Calculated properties

According to r2SCAN, La2NbO7Y (Ama2) has a mean distance from Y to its 7 nearest neighbours of 2.365 Å.
According to LDA, lanthanum yttriate (LaYO3) (C2/m) has a mean distance from Y to its 7 nearest neighbours of 2.357 Å.